First-principles data

formula; symmetry; system; functional; remark; E_form [eV]
Fe1 Hf1 Ir1 Ti1; F4̄3m, #216; neutral hafnium-on-iridium antisite defect, 32-atom simulation cell, with respect to the elemental phases; r2SCAN; doubtful; 3.9
MoIrSi; Pnma; neutral Mo-on-Ir antisite, 24-atom cell, from the pure elements; MACE-MPA-0 (machine-learned potential); -; 1.2
Pd4 Ti4 Zn1; I4/mmm, #139; neutral zinc-on-titanium antisite defect, 27-atom simulation cell, with respect to the elemental phases; vdW-DF2; doubtful: it includes the strain energy of another functional's geometry; 0.0
Co1 Si2 Ti2; P4/mbm, #127; neutral silicon-site vacancy, 30-atom simulation cell, with respect to the elemental phases; r²SCAN+rVV10; -; 3.5
Ag1 Al4 Cu2 Ir1; P3m1, #156; neutral iridium-on-aluminum antisite defect (next to 6 Al, 4 Cu and 3 Ir), 32-atom simulation cell, with respect to the elemental phases; PBEsol; -; 1.3
As1 Cu1 Ge1 Te1; R3m, #160; neutral germanium-site vacancy, 28-atom simulation cell, with respect to the elemental phases; PET-OMat-S (machine-learned potential); -; 1.2
Cd2 Hg1 S3; P6₃mc, #186; neutral cadmium-site vacancy (site 2 of 2), 36-atom simulation cell, with respect to the elemental phases; r2SCAN; -; 4.4
CsH (caesium hydride); P6₃/mmc, #194; neutral hydrogen-site vacancy, 36-atom supercell, Cs-rich conditions; PBEsol; -; 0.4
Nb2 O7 Sr3; I4/mmm, #139; neutral niobium interstitial, 24-atom simulation cell, with respect to the elemental phases; LDA; doubtful: it includes the strain energy of another functional's geometry; 8.5
Pd3CuO6; R3; neutral Cu-on-Pd antisite (site 1 of 3), 40-atom cell, from the pure elements; BEEF-vdW; doubtful: it includes the strain energy of another functional's geometry; -0.7
Ba2 O6 Ru1 Ti1; Fm3̄m, #225; neutral ruthenium-site vacancy, 40-atom simulation cell, with respect to the elemental phases; SevenNet-l3i5 (machine-learned potential); -; 3.6
Au1 Cu1 Rh1 Zn1; F4̄3m, #216; neutral zinc-site vacancy, 32-atom simulation cell, with respect to the elemental phases; HSE06; doubtful: it includes the strain energy of another functional's geometry; 2.4
As3 Cs1 Mg2 Zn2; P4̄m2, #115; neutral cesium-site vacancy, 32-atom simulation cell, with respect to the elemental phases; AM05; doubtful: it includes the strain energy of another functional's geometry; 2.5
Cl2 F2 Tc1; Cmmm, #65; neutral chlorine-on-technetium antisite defect, 30-atom simulation cell, with respect to the elemental phases; r²SCAN-L; doubtful: it includes the strain energy of another functional's geometry; 5.7
Pt8 Sr3 Y1; Cm, #8; neutral platinum-site vacancy (site 4 of 4), 36-atom simulation cell, with respect to the elemental phases; r2SCAN; -; 2.1
Ti2MoAlC2; P63mc; neutral Al-on-Ti antisite (3-fold site), 48-atom cell, from the pure elements; PET-MAD-S 1.6 (machine-learned potential); -; 1.5
Al2 Ga1 N5 Sc2; R3m, #160; neutral aluminum-site vacancy (site 1 of 2), 40-atom simulation cell, with respect to the elemental phases; r²SCAN-L; doubtful: it includes the strain energy of another functional's geometry; 7.5
Hf1 Mg3 Ni8; Cm, #8; neutral nickel-site vacancy (site 2 of 4), 36-atom simulation cell, with respect to the elemental phases; HSE06; doubtful: it includes the strain energy of another functional's geometry; 1.3
Ba2 Ga5 Sn1 Sr3; P6̄m2, #187; neutral interstitial hydrogen, 33-atom simulation cell, with respect to the elemental phases; HSE06; doubtful: it includes the strain energy of another functional's geometry; 0.1
Co5 Se8; I4̄m2, #119; neutral selenium-on-cobalt antisite defect (4-fold site), 26-atom supercell, Se-rich conditions; mBEEF; doubtful: it includes the strain energy of another functional's geometry; 0.9
In1 Pt9 Ta2; P4/mmm, #123; neutral tantalum-on-platinum antisite defect (site 4 of 4), 24-atom simulation cell, with respect to the elemental phases; OFR2; doubtful: it includes the strain energy of another functional's geometry; 0.4
Co4 Hf2 Sc1 Si4; C2/m, #12; neutral hafnium-on-cobalt antisite defect, 33-atom simulation cell, with respect to the elemental phases; MACE-MPA-0 (machine-learned potential); -; 1.8
Ca1 Cu1 Ge2 Si1 Sr1; Fmmm, #69; neutral calcium-on-strontium antisite defect, 24-atom simulation cell, with respect to the elemental phases; r2SCAN; -; 0.1
TaNbC2; P-1; neutral H interstitial, 32-atom cell, from the pure elements; HSE06; doubtful: it includes the strain energy of another functional's geometry; 1.8